Computed values

We ran r2SCAN+rVV10 on 4H-SiC(0001):H (one H per top Si atom) following adsorption of 12.2 H per square nanometre (0.98 nm² surface cell) (remark: a rebuilt layer, which a real surface needn't reach; on the hexagonally stacked one of this polytype's two terraces; this method missed its lab check on level shifts) and found that its valence band edge of the top half of the slab, referenced to the vacuum level is -5.90 eV and its conduction band minimum of the slab's upper half relative to vacuum is -2.81 eV.

We ran r²SCAN on an H atom (neighbours Zn at 1.56 Å (which has 3 O), In at 2.03 Å (5 O); nearest O at 2.35 and 2.60 Å) at interstitial H (charge -1; as H on metal; nearest metals Zn at 1.6 Å, In at 2.0 Å, Zn at 2.4 Å, Zn at 2.6 Å and Zn at 3.2 Å) in amorphous In-Ga-Zn oxide (In:Ga:Zn = 5:1:6) (remark: such values missed their lab check, which had only other elements; a learned potential made the glass; usually not the lowest form at this charge; includes a lasting rearrangement of the glass) and found that its ²H QCC (C_Q) is 0.062 MHz and its EFG asymmetry parameter η is 0.45.

When H in an interstitial site at the commensurate B20 CoSi(001)/TiN(111) interface with Ti termination on the TiN side (one impurity atom per 1.15 nm², near-coincidence match of 6:15 surface cells, in-plane rotation 0°, misfit accommodated by straining TiN 1.5% and -2.4%) is calculated with RPBE (remark: the same calculation in r2SCAN missed its lab check; an idealized interface, with no sites tried inside the TiN; the interface was relaxed in a higher electronic state; the conductor would break within itself first), the ΔW_sep per solute atom (Rice-Wang), solute on the CoSi fracture surface, negative for embrittlement is 0.01 eV.

When an added rhodium atom in borosilicate glass with B:Si = 4:15 (charge: 0, configurational average over supercells) is calculated with HSE06 on r2SCAN geometries (remark: not checked against measurements; the glass is a bond-switching model), the overall barrier to travel 10 Å from the most stable position is 0.89 eV.